Computed values

According to HSE06 hybrid DFT, ordered CdSe0.6Te0.4 (space group R3m) (-0.75% uniaxial strain along [0001]) has a mean transverse strain of 0.219 %.

At the HSE06 hybrid DFT level, ordered CuAlTe0.5Se0.5S (space group P1) shows an energy of formation of -0.79 eV/atom.

According to vdW-DF2, SrGeS2 (space group R-3m) (remark: without LO-TO splitting) has a top optical phonon of 240 cm-1.

At the MACE-MPA-0 (machine-learned potential) level, In4P3Bi (space group P-43m) shows a lowest optical phonon at the zone centre (negative if imaginary) of 45.76 cm⁻¹.

According to r2SCAN meta-GGA, NaLiH6PtO6 (space group P3) (remark: doubtful) has a hole mass (harmonic mean over directions) of 3.029 m_e.

According to HISS+SOC, rock-salt GaTe (space group Fm-3m) (-3% uniaxial strain along [111]) has a density of states within about 0.2 eV of the Fermi level of 0.378 states/eV per atom, a mean Fermi velocity of 11.56 10⁵ m/s, an energy relative to the unstrained cell of -1.025 meV/atom and a uniaxial stress, positive in tension of -0.042 GPa.

At the r2SCAN meta-GGA level, ordered Mg0.5Zn0.5O (space group P4/nmm) (-1% biaxial strain in the (001) plane) shows a theoretical band gap of 2.65 eV. Measurements on Mg0.5Zn0.5O (alloy) find a band gap of 4.5 eV (film).

At the DFT (PBEsol) level, KMg4Sb3 (space group P4/mmm) shows a bulk modulus of 23 GPa.

According to r2SCAN meta-GGA, Ti3ZnN (space group Pm-3m) has a volume of 13.6 Å³/atom.

At the DFT (PBEsol) level, CuGa3P2Se2 (space group P-4m2) shows a mean electron mass of 0.07 m_e.

According to LDA+SOC, BeCdSeTe (space group Pmm2) (+0.5% uniaxial strain along [001]) has a theoretical band gap of 0.68 eV.

At the MACE-MPA-0 (machine-learned potential) level, Ti3Se (space group R-3c) shows a volume of 18.8 Å³/atom.

According to PBEsol+D3(BJ), ordered LiInTe0.5Se1.5 (space group C2) has a mean electron mass of 0.20 m_e.

At the DFT-LDA level, Ru2Al3 (space group I4/mmm) shows a density of states within about 0.2 eV of the Fermi level of 0.270 states/eV per atom.

At the PBEsol+D3 level, ordered Cs0.5K0.5NaTe (space group P4mm) (remark: doubtful: it includes the strain energy of another functional's geometry) shows an energy of formation of -1.09 eV/atom.

At the SevenNet-0 (machine-learned potential) level, Nb2Tl (space group I4/mmm) shows a volume of 20.3 Å³/atom.